{"formula": "orthorhombic Ag2CoF5", "sg": "Pbam, orthorhombic", "xc": "r2SCAN+U+rVV10", "bulk modulus K [GPa]": 84}
{"formula": "tetragonal LaPd2SbP", "sg": "P4/nmm, tetragonal", "xc": "r²SCAN", "bulk modulus K [GPa]": 113}
{"formula": "cubic LaYRuCu", "sg": "F-43m, cubic", "xc": "r²SCAN", "bulk modulus K [GPa]": 86}
{"formula": "monoclinic C10H12MnN2O8S2", "sg": "P2_1/c, monoclinic", "xc": "r2SCAN+rVV10", "bulk modulus K [GPa]": 27}
{"formula": "Y3BC3", "sg": "Cmcm", "xc": "r²SCAN", "bulk modulus K [GPa]": 122}
{"formula": "monoclinic Cs2RbPaSe4", "sg": "P2/m, monoclinic", "xc": "r2SCAN+rVV10", "bulk modulus K [GPa]": 26}
{"formula": "tetragonal Ba3Hf2Se7", "sg": "I4/mmm, tetragonal", "xc": "r2SCAN+rVV10", "bulk modulus K [GPa]": 59}
{"formula": "cubic K3BiS3", "sg": "P2_13, cubic", "xc": "r2SCAN+rVV10", "bulk modulus K [GPa]": 19}
{"formula": "tetragonal ScTiGa", "sg": "P4/nmm, tetragonal", "xc": "r²SCAN", "bulk modulus K [GPa]": 91}
{"formula": "Zr2Ge", "sg": "P-62m", "xc": "r²SCAN", "bulk modulus K [GPa]": 127}
{"formula": "triclinic K7(P6O18)(NO3)·H2O", "sg": "P1, triclinic", "xc": "r²SCAN", "bulk modulus K [GPa]": 28}
{"formula": "hexagonal UIrGa", "sg": "P-62m, hexagonal", "xc": "r²SCAN", "bulk modulus K [GPa]": 149}